DFT results

| Compound | System | Method | Remark | NQCC C_Q for ¹⁷O [MHz] |
|---|---|---|---|---|
| a-InGaZnO4 (low density, 5.24 g/cc) | O atom (bonded to 1 In and 2 Ga at 1.84 to 2.10 Å), quenched, defect-free, sample ID 5 | LAK on r2SCAN geometries | such values missed their lab check; a learned potential made the glass | 4.93 |
| amorphous 2:2:1 indium-gallium-zinc oxide | O atom (bonded to 2 Ga and 1 Zn at 1.84 to 1.95 Å), quenched, defect-free, sample ID 7 | LAK on r2SCAN geometries | such values missed their lab check; a learned potential made the glass | 5.61 |
| amorphous In-Zn oxide (In:Zn = 1:5) | O atom (bonded to 4 Zn; 2.38 Å from the defect) at interstitial H (charge +1; as a hydroxyl; nearest metals Zn at 2.3 Å, Zn at 2.4 Å, Zn at 2.4 Å, Zn at 2.5 Å and Zn at 2.9 Å) | LAK on r2SCAN geometries | such values missed their lab check; a learned potential made the glass; includes a lasting rearrangement of the glass; the sign means little, as η is near 1 | -1.94 |
| amorphous 3:1:2 indium-gallium-zinc oxide | O atom (bonded to 3 In and 1 Zn; 2.37 Å from the defect) at interstitial H (charge +1; as a hydroxyl; nearest metals In at 2.6 Å, In at 2.6 Å, In at 2.7 Å, In at 3.1 Å and In at 3.3 Å) | LAK on r2SCAN geometries | such values missed their lab check; a learned potential made the glass | -2.38 |